First-principles data

With r2SCAN meta-GGA, we obtain for an In atom (bonded to 4 O and 1 H; to 5 O without the defect; 2.45 Å from the defect) at an O vacancy holding two H (charge 0; as two H on metals; the missing O was bonded to 4 In; nearest metals In at 2.1 Å, In at 2.3 Å, In at 2.3 Å, In at 2.5 Å and Zn at 3.5 Å) in InGaZnO4 in a low-density amorphous state at 5.53 g/cm³ (remark: such values missed their lab check, which had only other elements; a learned potential made the glass; the structure isn't a minimum in HSE06; the sign means little, as η is near 1) a ¹¹⁵In C_Q of -215 MHz and an EFG tensor asymmetry of 0.92.